ScTiNbB6 (P-6m2, hexagonal) by r2SCAN => shear modulus 252.9 GPa, Young's modulus 568 GPa
ScReSi (P-62m, hexagonal) by r2SCAN => shear modulus 100 GPa, Young's modulus 255 GPa
NpOSe (P4/nmm, tetragonal) by r2SCAN => shear modulus 66 GPa, Young's modulus 166 GPa
Mn2Be3Ga (R-3m) by r2SCAN => shear modulus 122.3 GPa, Young's modulus 264 GPa
AuCrS2 (R-3m, rhombohedral) by r2SCAN => shear modulus 32 GPa, Young's modulus 86 GPa
α-cadmium diphosphide by r2SCAN+rVV10 => shear modulus 30 GPa, Young's modulus 77 GPa
VMn2Sb3 (R-3c, rhombohedral) by r2SCAN => shear modulus 32 GPa, Young's modulus 82 GPa
KTi2VO6 (C2/m, monoclinic) by r2SCAN+rVV10 => shear modulus 29 GPa, Young's modulus 78 GPa
ScHf4Ga4Sb (Pmmn, orthorhombic) by r2SCAN => shear modulus 67 GPa, Young's modulus 166 GPa
NbNiGa (Cmcm, orthorhombic) by r2SCAN => shear modulus 101 GPa, Young's modulus 258 GPa
LuBi2O4Cl (P4/mmm) by r2SCAN+rVV10 => shear modulus 47 GPa, Young's modulus 119 GPa
AgZnVO4 (I-4, tetragonal) by r2SCAN => shear modulus 16 GPa, Young's modulus 42 GPa
Ni2ZnGeSi (P3m1) by r2SCAN => shear modulus 65 GPa, Young's modulus 171 GPa
ScPtP (F-43m, cubic) by r2SCAN+rVV10 => shear modulus 50 GPa, Young's modulus 135 GPa
Na2SrTa2O7 (I4/mmm, tetragonal) by r2SCAN => shear modulus 58 GPa, Young's modulus 151 GPa
CaCdSn (Pnma, orthorhombic) by r2SCAN+rVV10 => shear modulus 28 GPa, Young's modulus 71 GPa
Cs3AuO2 (P4_2/mnm, tetragonal) by r2SCAN+rVV10 => shear modulus 12 GPa, Young's modulus 31 GPa
Sr2LaVO6 (Cmc2_1, orthorhombic) by r2SCAN => shear modulus 35 GPa, Young's modulus 91 GPa
NbCoB (Pnma, orthorhombic) by r2SCAN => shear modulus 160 GPa, Young's modulus 400 GPa
NaC2N3 (C2, monoclinic) by r2SCAN => shear modulus 20 GPa, Young's modulus 51 GPa
KAgSe (Pnma) by r2SCAN+rVV10 => shear modulus 20.4 GPa, Young's modulus 52.7 GPa
NaInSn (Pnma, orthorhombic) by r2SCAN => shear modulus 10 GPa, Young's modulus 27 GPa
ErRh2Si (Cmcm, orthorhombic), no spin by PBE => shear modulus 47 GPa, Young's modulus 129 GPa
RbAuS (Pnma) by r2SCAN+rVV10 => shear modulus 5 GPa, Young's modulus 13 GPa